With r²SCAN+rVV10, we obtain for tetragonal (P42/nmc) HfO2 with La on 3.12% of the cation sites and H on 1.56% of the anion sites (stress-free, one quasi-random Hf31LaO63H cell) (remark: not checked against measurements; the tetragonal cell is distorted, and is tetragonal only on average) a calculated band gap Eg (counting any defect levels) of 4.98 eV.
With DFT (LDA), we obtain for layered hexagonal (held flat) ZnO with Cd on 8.33% of the cation sites (clamped to the wurtzite phase's (0001) plane at +1% biaxial strain, one quasi-random Zn44Cd4O48 cell) (remark: the same calculation in HSE06 missed its lab check) a calculated band gap Eg (counting any defect levels) of 0.88 eV.